Computed values

Calculations on cubic CsHg2F6 (space group Fm-3m) with r²SCAN yield a net spin moment of 0.00 Bohr magnetons per atom. Calculations on monoclinic ordered W0.5Mo0.5O3 (space group Pc) with r²SCAN yield a net spin moment of 0.00 Bohr magnetons per atom. Calculations on trigonal Ga2Rh4O9 (space group P-3c1) with HSE06 yield a net spin moment of 0.00 Bohr magnetons per atom. With vdW-DF-cx, we obtain for NbSe2 (space group P63/mmc) a net spin moment of 0.00 Bohr magnetons per atom. Calculations on orthorhombic HgAlAsTe (space group Pmm2) with r2SCANh yield a net spin moment of 0.00 Bohr magnetons per atom. With r2SCAN+rVV10, we obtain for monoclinic PtHfS4 (space group P2/m) a net spin moment of 0.00 Bohr magnetons per atom. With PBEsol, we obtain for monoclinic Mo5Ge2As2 (space group C2/m) a net spin moment of 0.00 Bohr magnetons per atom. Calculations on monoclinic Cs3AsTe3 (space group C2/c) with r2SCAN+rVV10 yield a net spin moment of 0.00 Bohr magnetons per atom. With r²SCAN, we obtain for Na5Sr2N (space group R-3m) a net spin moment of 0.00 Bohr magnetons per atom. Calculations on tetragonal BaBiO2I (space group I4_1/amd) with HSE06+D3 yield a net spin moment of 0.00 Bohr magnetons per atom. With r²SCAN, we obtain for monoclinic SrCaAl2Nb2O10 (space group Pc) a net spin moment of 0.00 Bohr magnetons per atom. Calculations on tetragonal HgAsP (space group P4_12_12) with r²SCAN yield a net spin moment of 0.00 Bohr magnetons per atom. Calculations on monoclinic SbAsTe3 (space group P2_1/m) with r2SCAN+rVV10 yield a net spin moment of 0.00 Bohr magnetons per atom. Calculations on TbNi2Si2 (space group I4/mmm) with r²SCAN (remark: 4f moments left out) yield a net spin moment of 0.00 Bohr magnetons per atom. With r²SCAN, we obtain for orthorhombic W2C (space group Pbcn) a net spin moment of 0.00 Bohr magnetons per atom. With HSE06, we obtain for Pb2ZrTiO6 (space group P4mm) a net spin moment of 0.00 Bohr magnetons per atom. With r2SCAN+rVV10, we obtain for trigonal TlBi2Te3 (space group P-3m1) a net spin moment of 0.00 Bohr magnetons per atom. Calculations on Re3H (space group P-3m1) with r²SCAN yield a net spin moment of 0.00 Bohr magnetons per atom. Calculations on triclinic Li2MgHfNb2W3O18 (space group P1) with r²SCAN yield a net spin moment of 0.00 Bohr magnetons per atom. With r²SCAN, we obtain for orthorhombic Ti2NbSi (space group Cmcm) a net spin moment of 0.00 Bohr magnetons per atom. With r²SCAN, we obtain for Li2Ag4As2TeS7 (space group Pm) a net spin moment of 0.00 Bohr magnetons per atom. Calculations on tetragonal In2TeO6 (space group P4_2/mnm) with HSE06 yield a net spin moment of 0.00 Bohr magnetons per atom. With r²SCAN, we obtain for monoclinic RuVO4 (space group P2_1/c) a net spin moment of 0.08 Bohr magnetons per atom. With HSE06, we obtain for tetragonal Rb2Zn5O6 (space group P-4m2) a net spin moment of 0.00 Bohr magnetons per atom.